First-principles data

r²SCAN with spin–orbit coupling predicts that C$_{10}$H$_{20}$F$_{2}$N$_{2}$O$_{2}$Si$_{2}$ in P2$_{1}$/c has a valence-band spin splitting Δ$_{v}$ of 0.00 meV, a spin-splitting parameter α of the valence band of 0.00 eV Å, a spin-splitting energy ΔE (CB) of 0.00 meV and a spin-splitting strength α in the conduction band of 0.00 eV Å. r²SCAN with spin–orbit coupling gives Cs$_{4}$AtBr$_{3}$ in Cmmm a valence-band spin splitting Δ$_{v}$ of 0.00 meV, a spin-splitting parameter α of the valence band of 0.00 eV Å, a spin-splitting energy ΔE (CB) of 0.00 meV and a spin-splitting strength α in the conduction band of 0.00 eV Å. r²SCAN with spin–orbit coupling predicts that Fr$_{2}$S$_{2}$ in Immm has a valence-band spin splitting Δ$_{v}$ of 0.00 meV, a spin-splitting parameter α of the valence band of 0.00 eV Å, a spin-splitting energy ΔE (CB) of 0.00 meV and a spin-splitting strength α in the conduction band of 0.00 eV Å. r²SCAN with spin–orbit coupling predicts that LiRaYS3 in Cmcm has a valence-band spin splitting Δ$_{v}$ of 0.00 meV, a spin-splitting parameter α of the valence band of 0.00 eV Å, a spin-splitting energy ΔE (CB) of 0.00 meV and a spin-splitting strength α in the conduction band of 0.00 eV Å. r²SCAN with spin–orbit coupling gives (H3O)CF3SO3 in P21/c a valence-band spin splitting Δ$_{v}$ of 0.00 meV, a spin-splitting parameter α of the valence band of 0.00 eV Å, a spin-splitting energy ΔE (CB) of 0.00 meV and a spin-splitting strength α in the conduction band of 0.00 eV Å. r²SCAN with spin–orbit coupling predicts that K$_{4}$ZnW$_{3}$O$_{12}$ in P$\bar{1}$ has a valence-band spin splitting Δ$_{v}$ of 0.00 meV, a spin-splitting parameter α of the valence band of 0.00 eV Å, a spin-splitting energy ΔE (CB) of 0.00 meV and a spin-splitting strength α in the conduction band of 0.00 eV Å. r²SCAN with spin–orbit coupling predicts that TlHgSbS$_{3}$ in P2$_{1}$/m has a valence-band spin splitting Δ$_{v}$ of 0.00 meV, a spin-splitting parameter α of the valence band of 0.00 eV Å, a spin-splitting energy ΔE (CB) of 0.00 meV and a spin-splitting strength α in the conduction band of 0.00 eV Å. r²SCAN with spin–orbit coupling gives Na$_{6}$WO$_{6}$ in R$\bar{3}$ a valence-band spin splitting Δ$_{v}$ of 0.00 meV, a spin-splitting parameter α of the valence band of 0.00 eV Å, a spin-splitting energy ΔE (CB) of 0.00 meV and a spin-splitting strength α in the conduction band of 0.00 eV Å.